DFT results

r²SCAN gives HfOsBe₄ in F4̄3m, cubic a V/N of 10.9 A^3/atom.
r²SCAN predicts that TiPd2Cu in P4/mmm has a Drude plasma frequency of 4.16 eV, a Fermi-surface rms average of v_F of 4.68 ×10⁵ m/s, an interconnect figure of merit ρλ of 13.9 ×10⁻¹⁶ Ω m², a lowest Drude plasma frequency of 3.67 eV, a maximum plasma frequency of 4.38 eV and a figure of merit ρλ along the optimal transport axis of 12.0 ×10⁻¹⁶ Ω m².
r²SCAN gives Zr4RhPd in P4/mmm an enthalpy of formation of -0.54 eV per atom.
r²SCAN+rVV10 predicts that C16H12F3NO2 in P-1 has an E_above_hull of 362 meV/atom, an atomisation energy per atom of 5.07 eV per atom and a volumetric mass density of 1.52 g/cm³.